Simulation summary

DFT (r2SCAN) run on ScCr2Zn (space group C2) finished: E_f = 0.0 eV/atom
DFT (r2SCAN) run on orthorhombic Ta₄Mn₅CoAl₂ (space group Amm2), (101)-oriented surface finished: E_surf = 2.8 J m⁻²
DFT (r2SCAN) run on monoclinic Sr₂LaScO₅ (space group P2₁/c) finished: calculated energy gap = 4.1 eV
r2SCAN+U run on orthorhombic YMnInO₅ (space group Pbam) (remark: the magnetic order is undecided) finished: net magnetic moment μ = 0.4 μ_B/atom
DFT (r2SCAN) run on tetragonal MnCo₂Ir (space group P4/mmm) finished: net magnetic moment μ = 1.1 μ_B/atom
DFT (r2SCAN) run on orthorhombic Ca₂Mn₂As₂PH (space group Cmcm) finished: energy gain ΔE of the spin-spiral (SS) state vs. the lowest collinear state = 10.8 meV per magnetic atom, spin rotation per unit length along the spiral propagation direction = 248 ° per nm, pitch length of the magnetic spiral = 14 Å, spin-spiral turn angle between the closest neighbors that turn, measured from collinear alignment = 59 deg
hybrid DFT (HSE06) run on monoclinic TaMoO₄ (space group P2/c) finished: calculated energy gap = 2.5 eV
r2SCAN+U run on Ni2VO4 (space group Cmmm) finished: crystallographic density Dx = 5.31 g/cm³
DFT (r2SCAN) run on orthorhombic Ti₄MoNi₃ (space group Pmma) finished: E_f = -0.3 eV/atom
r2SCAN+rVV10 run on YbSiBr6 (space group P-1) finished: crystallographic density Dx = 3.99 g/cm³, decomposition energy (negative if stable) = 9 meV atom⁻¹, cohesive energy per atom = 3.39 eV/atom, DOS at EF = 0.62 per eV per atom
DFT-PBEsol run on monoclinic HfFeCoH₃ (space group C2) finished: crystallographic density Dx = 10.35 g/cm³, decomposition energy (negative if stable) = 146 meV atom⁻¹, DOS at EF = 0.57 per eV per atom
r2SCAN+rVV10 run on IrP2O5 (space group P-1) finished: net magnetic moment μ = 0.0 μ_B/atom
DFT (r2SCAN) run on monoclinic BaSc₂Sn₃ (space group C2/m) finished: E_f = -0.6 eV/atom
DFT (r2SCAN) run on rhombohedral Mn₃Ir₁₃ (space group R-3m) finished: elastic shear modulus = 191 GPa, Young's modulus = 473 GPa
DFT (r2SCAN) run on MoMn2B4 (space group Immm), (130) surface finished: WF = 4.0 eV
DFT (r2SCAN) run on orthorhombic Lu₂NiIn₂Sn₄ (space group Cmmm), (130)-oriented surface, non-spin-polarized finished: E_surf = 0.9 J m⁻²